DFT results

Compound & Space group & Method & Remark & Result & expt. \\
\hline
monoclinic CuPdOSe & Cm & PET-OMat-S (machine-learned potential) & - & elastic Debye temperature 258.3 K & - \\
orthorhombic ordered Ga$_{0.75}$Al$_{0.25}$P$_{0.5}$Sb$_{0.5}$ & Amm2 & DFT (PBE) & - & elastic Debye temperature 322.4 K & - \\
orthorhombic InSe (indium monoselenide) & Pnnm & DFT (PBEsol) & - & elastic Debye temperature 197.7 K & InSe (hexagonal): Debye temperature 190 K \\
B2 MnRh & - & DFT (PBEsol) & - & elastic Debye temperature 438.0 K & - \\
tetragonal ZrAlC$_2$ & P4/mmm & DFT (PBE) & - & elastic Debye temperature 665.7 K & - \\
cubic Ni (nickel) & Fm-3m & optB86b-vdW & - & elastic Debye temperature 495.6 K & Debye temperature 390 K (bulk value) \\
MgCdZn2S4 & P3m1 & DFT (PBE) & - & elastic Debye temperature 296.6 K & - \\
L12 Ni3Pt & Pm-3m & DFT-LDA & - & elastic Debye temperature 416.1 K & - \\
orthorhombic HfTeO$_4$ & Cmmm & DFT (PBE) & - & elastic Debye temperature 436.1 K; hole mass (harmonic mean over directions) 2.751 m_e & - \\
monoclinic Ga$_7$BN$_8$ & Pm & GFN1-xTB (tight binding) & - & elastic Debye temperature 491.1 K & - \\
cubic CsF (cesium fluoride) & F-43m & PET-OMat-S+D3(BJ) (machine-learned potential) & - & elastic Debye temperature 77.84 K & CsF (Fm-3m): Debye temperature 245 K \\
trigonal AlGa$_2$Sb$_3$ & P3m1 & DFT (PBEsol) & - & elastic Debye temperature 263.2 K & - \\
In4P3As & Pm & GFN1-xTB (tight binding) & - & elastic Debye temperature 240.2 K & - \\
cubic VNiSi & F-43m & DFT (PBEsol) & - & elastic Debye temperature 526.4 K & - \\
hexagonal BaSi$_2$ (barium disilicide) & P6/mmm & PBE+D3(BJ) & - & elastic Debye temperature 258.2 K & BaSi2 (Pnma): Debye temperature 260 K \\
rhombohedral Mo$_4$AlSe$_8$ & R3m & PET-OMat-S (machine-learned potential) & doubtful & elastic Debye temperature 307.0 K & - \\